DFT results

Crystal; Space group; System; Theory; Near-Fermi-level density of states (DOS, window half-width ≈ 0.2 eV) [states/eV per atom]
TiTa2NiSi4; Pmm2; at 3 GPa; DFT (LDA); 0.665
V3Mo5; P4/mmm; -; AM05; 0.595